{"compound": "gaseous W(CO)4(py)", "system": "name: tetracarbonyl(pyridine)tungsten", "method": "ωB97X-D3(BJ)", "largest C-W-N angle [degrees]": 160}